Computed values

scandium niobium oxide ScNbO4 in Cmmm by AM05 → electron effective mass 0.82 m_e
V3Pd2 intermetallic in I4/mmm by HSEsol → density of states within about 0.4 eV of the Fermi level 0.611 states/eV per atom
yttrium bismuth sulfide Y5Bi4S in I4/m, (110) surface, 13.6 Å thick film by hybrid DFT (HSE06) (remark: doubtful) → density of states within about 0.2 eV of the Fermi level 0.227 states/eV per atom
Chevrel-phase Mo6SrSe8, Te atom occupying a Se lattice site (Te_Se) (3-fold site), 1 out of 16 by DFT (r2SCAN) → lattice constant a 9.659 Å, lattice constant c 12.29 Å, mean distance from the doped site to its 3 nearest neighbours 2.673 Å, change in volume per atom 1.316 %
Mg2Ta2O7 in P-1 by MACE-MPA-0 (machine-learned potential) → bulk modulus 115 GPa
La3IrPt2 intermetallic in C2/m, Ag atom occupying a Pt lattice site (Ag_Pt) (site 2 of 2), 1 out of 12 by mBEEF → density of states within about 0.4 eV of the Fermi level 0.620 states/eV per atom
TiNb3S6 in P6322, N substituting for S, 1 in 24 by DFT (r2SCAN) → lattice constant a 5.773 Å, lattice constant c 12.40 Å, mean distance from the doped site to its 4 nearest neighbours 2.119 Å
Ca3Ag4Al7 intermetallic in P-1, neutral Ca vacancy (V_Ca) (17-fold site), 28-atom simulation cell by DFT (r2SCAN) → mean outward shift of the defect site's first shell of neighbours -0.036 Å, largest shift of a host atom 0.136 Å
strontium iridium gold carbide Sr2IrAuC in P4/mmm, Ca atom occupying a Sr lattice site (Ca_Sr), 1 out of 12 by DFT (r2SCAN) → substitution energy 0.0 eV
Pd3In7 intermetallic in Im-3m, As atom occupying a Pd lattice site (As_Pd), 1 out of 12 by r2SCAN+D3(BJ) (remark: doubtful) → density of states within about 0.4 eV of the Fermi level 0.245 states/eV per atom
molybdenum nitride Mo3N2 in R-3m, O atom occupying a N lattice site (O_N), 1 out of 14 by DFT (LDA) (remark: doubtful: it includes the strain energy of another functional's geometry) → substitution energy -0.6 eV
WIr intermetallic, (110)-oriented film, ~8 Å slab cut parallel to {100} of the cubic parent structure, with Ni occupying the outermost Ir sites by DFT (PBEsol) → computed band gap 0.0 eV